DFT results

We ran BEEF-vdW on LuSc₃H₄O₄Se₄ [Cm, No. 8] and found that its direction-averaged hole mass m_h (harmonic mean) is 0.691 m0.